At the HSE06 on r2SCAN geometries level, Cd_Ga substitutional defect at a 30° Shockley partial with As core in GaAs (space group F-43m, no. 216) (Burgers vector 1/6⟨112⟩, line along ⟨110⟩, glide plane (111), core structure: glide set, with its core atoms paired along the line, one defect per 16.0 Å of line) (remark: the same calculation in r2SCAN missed its lab check in Si; includes the potential of a charged line, which depends on the cell) shows a binding energy to the dislocation (positive if they attract, Fermi level 0.12 eV above the valence band) of 0.57 eV and a binding energy to the dislocation (positive if they attract, Fermi level 0.93 eV above the valence band) of 0.57 eV. According to r2SCAN on PBEsol geometries, silver replacing niobium at the 71-degree mixed (1/2)⟨111⟩ dislocation in Nb (space group Im-3m, no. 229) (b = 1/2⟨111⟩, ξ ∥ ⟨111⟩, (110) glide plane, defect repeated periodically every 8.5 Å along the line) (remark: this method missed its lab check in other metals; only the best place tried, as it's hardly bound or is repelled) has a binding energy to the dislocation (positive if they attract) of 0.01 eV.